DFT (PBE) run on orthorhombic ZrNbO4 (#18) finished: formation energy = -2.93 eV per atom
PET-OMAD-S (machine-learned potential) run on tetragonal BaCaPd4Sb4 (#139) finished: bulk modulus = 71 GPa
revPBE run on ScTaO4 (Cmc21) (remark: doubtful: it includes the strain energy of another functional's geometry) finished: formation energy = -2.91 eV per atom
DFT (PBEsol) run on hexagonal TiReS2Se2 (#187) finished: density of states within about 0.2 eV of the Fermi level = 0.567 states/eV per atom